Task: estimate the r²SCAN+rVV10 result for CsYHgS$_{3}$ in Cmcm.
Answer: magnetic moment 0.00 μB/atom

Q: What does PBE give for Cs$_{7}$GdO$_{4}$S in R3?
A: The atomic volume is 37.5 A^3/atom.

Q: What does r²SCAN+rVV10 give for As$_{2}$SeS$_{2}$ in Pmn2$_{1}$?
A: The density ρ is 3.73 g/cc, the energy above the lowest-energy combination of other phases is 65 meV atom⁻¹ and the cohesive energy of the solid is 3.10 eV atom⁻¹.

Task: estimate the PBE result for Mn$_{3}$N$_{2}$ in P6$_{3}$/mmc.
Answer: magnetic moment 0.00 μB/atom

Task: estimate the r²SCAN+rVV10 result for KC8 in Fddd.
Answer: density ρ 2.01 g/cc, energy above the lowest-energy combination of other phases -11 meV atom⁻¹, cohesive energy of the solid 7.00 eV atom⁻¹ and electronic density of states at the Fermi level N(E$_{F}$) 0.20 per eV per atom

Q: What does r²SCAN give for ordered EuCd$_{0.5}$Zn$_{0.5}$ in Fm$\bar{3}$m?
A: The shear modulus is 22.7 GPa and the Young modulus is 56.2 GPa.

Task: estimate the r²SCAN result for SrNi$_{2}$O$_{4}$Br in P2$_{1}$/m (remark: the magnetic order is undecided).
Answer: magnetic moment 0.12 μB/atom

Task: estimate the r²SCAN result for Pb$_{3}$Ta$_{4}$O$_{13}$ in R3m.
Answer: density ρ 8.70 g/cc and cohesive energy of the solid 6.50 eV atom⁻¹

Q: What does HSE06+D3 give for Cs$_{2}$WO$_{2}$F$_{4}$ in Cm?
A: The formation enthalpy is -2.76 eV atom⁻¹.

Task: estimate the r²SCAN result for NaFeO$_{2}$ in Fd$\bar{3}$m.
Answer: computed minimum direct band gap 1.52 eV

Q: What does r²SCAN give for ScPtAl in P$\bar{6}$m2?
A: The magnetic moment is 0.00 μB/atom.

Task: estimate the r²SCAN+rVV10 result for KTlO$_{2}$ in R$\bar{3}$m.
Answer: formation enthalpy -1.25 eV atom⁻¹